Simulation summary

Task: estimate the PBEsol+D3(BJ) result for Cs2La2TeSe3 (P3m1, #156).
Answer: effective mass of electrons 0.50 m0

Q: What does r²SCAN+D3(BJ) give for Se2S (P21, #4) (at 2 GPa)?
A: The effective mass of electrons is 0.35 m0.

Q: What does r²SCAN+D3(BJ) give for V2ReS3Se3 (Cm, #8) (on the lattice of Mo2ReS3Se3)?
A: The avg. NN distance r_NN is 2.391 Å and the mean bond length between the V site and its 6 nearest neighbours is 2.405 Å.

Task: estimate the PET-OMat-S (machine-learned potential) result for YPdAs2 (P4/nmm, #129).
Answer: V/N 20 Å3/atom

Task: estimate the DFT-r2SCAN result for FeRhPd2 (P4/mmm).
Answer: magnetization M 1.2 Bohr magnetons per atom

Q: What does DFT-r2SCAN give for cubic KZnF3 (+2.4% biaxial strain in the (110) plane, other dimensions held)?
A: The effective mass of electrons is 0.46 m0.

Task: estimate the DFT-r2SCAN result for ordered GaAs0.5Sb0.5 (R3m, #160).
Answer: formation energy from the elements -0.3 eV per atom

Q: What does DFT-HSE06 give for Co2AlSi (Fm-3m, #225) (spins ferromagnetic)?
A: The calculated band gap E_g is 0.0 eV.

Task: estimate the SevenNet-0 (machine-learned potential) result for MgTiFe4 (F-43m, #216) (+1% uniaxial strain along [111]).
Answer: strain energy per atom 0.763 meV per atom and applied uniaxial stress (σ > 0 for tension) 1.884 GPa

Q: What does DFT-r2SCAN give for ordered Au2Al0.5Ga0.5 (Pmc21, #26)?
A: The density of states within about 0.4 eV of the Fermi energy is 0.216 states/eV per atom.

Q: What does DFT-r2SCAN give for LaAgAuGa2 (P4/nmm, #129)?
A: The formation energy from the elements is -0.6 eV per atom.

Q: What does DFT-PBEsol give for Ru6CoNi3 (P4mm, #99)?
A: The degree of spin polarisation around E_F is -7.14 %.

Task: estimate the PBEsol+D3 result for MgGa2SSe3 (P1, #1) (-1% uniaxial strain along [001]).
Answer: V/N 23 Å3/atom

Task: estimate the DFT-PBEsol result for K2VCl5Br (I4mm) (on the lattice of Tl2VCl5Br).
Answer: magnetization M 0.1 Bohr magnetons per atom

Task: estimate the HSE06+D3(BJ) result for VMoS2Se2 (R3m).
Answer: maximum local spin moment 1.187 μB

Q: What does PET-OMat-S (machine-learned potential) give for OsSe4 (C2/m, #12)?
A: The formation energy from the elements is 0.0 eV per atom.

Q: What does PET-OMat-S (machine-learned potential) give for HfZr2Pd4Ge2Si2 (Immm)?
A: The formation energy from the elements is -0.8 eV per atom.

Task: estimate the DFT-PBEsol result for PuSi (Fm-3m, #225) (remark: not the ground state).
Answer: average v_F 1.054 10⁵ m/s, degree of spin polarisation around E_F 65.75 %, maximum local spin moment 4.488 μB and total energy with respect to the Pnma structure 478.2 meV per atom

Q: What does DFT-PBEsol give for Ni2In (Pnma, #62) (+1.5% uniaxial strain along [001])?
A: The density of states within about 0.4 eV of the Fermi energy is 0.784 states/eV per atom, the strain energy per atom is 1.391 meV per atom and the applied uniaxial stress (σ > 0 for tension) is 2.215 GPa.

Q: What does PET-OMat-S (machine-learned potential) give for SrCaAu2Si2 (P-3m1, #164)?
A: The c44 is 26.72 GPa, the VRH Poisson's ratio is 0.293, the longitudinal sound speed in the polycrystalline material is 3.847 km/s, the aggregate shear-wave velocity V_S is 2.081 km/s and the Debye temperature from elastic wave velocities is 241.1 K.

Task: estimate the PET-MAD-S 1.6 (machine-learned potential) result for MoPt (Pmma).
Answer: V/N 15 Å3/atom

Task: estimate the DFT-PBEsol result for Ni4AuIn (C2/m).
Answer: density of states within about 0.2 eV of the Fermi energy 1.237 states/eV per atom

Task: estimate the Hartree-Fock result for C24H18N6 (P-1) (at 0.5 GPa).
Answer: calculated minimum direct band gap 5.422 eV

Q: What does DFT-PBEsol give for Mn3GaVSe8 (R3m) (remark: doubtful)?
A: The V/N is 19 Å3/atom.

Q: What does r²SCAN-L give for Lu2GeSe (R-3m, #166)?
A: The density of states within about 0.2 eV of the Fermi energy is 0.142 states/eV per atom.

Task: estimate the DFT-PBEsol result for UCoSn5 (P4/mmm) (remark: doubtful).
Answer: maximum local spin moment 2.013 μB

Task: estimate the DFT-PBEsol result for PaRu2In (Fm-3m, #225) (+1.6% biaxial strain in the (001) plane, other dimensions held).
Answer: avg. NN distance r_NN 2.889 Å, smallest first-neighbour distance of protactinium 2.889 Å and longest Pa bond length in the first coordination shell 2.889 Å

Q: What does SevenNet-l3i5 (machine-learned potential) give for MnP-type MoAs (Pnma)?
A: The V/N is 16 Å3/atom.

Q: What does PET-OMat-S (machine-learned potential) give for YIn2Ga6 (P6/mmm, #191)?
A: The bulk modulus B_0 is 48 GPa.

Q: What does DFT (LDA) give for TaCo (Pm-3m) (-2% biaxial strain in the (001) plane) (remark: not the ground state)?
A: The density of states within about 0.2 eV of the Fermi energy is 1.474 states/eV per atom, the average v_F is 3.583 10⁵ m/s and the maximum local spin moment is 0.000 μB.

Q: What does MACE-MPA-0 (machine-learned potential) give for InAl3Sb2As2 (R3m, #160)?
A: The formation energy from the elements is -0.2 eV per atom.

Q: What does vdW-DF2 give for MgNiN (P4/mmm)?
A: The bulk modulus B_0 is 120 GPa.